First-principles data

ωB97M-V predicts that the gas-phase reaction Mg(iPr-amd)2 + H2O → Mg(OH)(iPr-amd) + HiPr-amd (iPr-amd: N,N'-diisopropylacetamidinato) (remark: not checked against measurements; the saddle lies below the separated products; the reactants first form a complex; a lower saddle may have been missed; the barrier from the reactants' complex may be much higher) has a ΔH‡ (298 K), one step, relative to separated reactants of -43.4 kJ/mol, an activation Gibbs energy ΔG‡ at 298 K and 1 bar for a single step, with separated reactants as the zero of energy of 7 kJ/mol, an activation Gibbs energy ΔG‡ at 500 K and 1 bar for a single step, with separated reactants as the zero of energy of 42 kJ/mol, an activation Gibbs energy ΔG‡ at 700 K and 1 bar for a single step, with separated reactants as the zero of energy of 76 kJ/mol and an activation entropy ΔS‡ at 298 K and 1 bar, elementary step, referenced to the isolated reactants of -170 J/(mol K).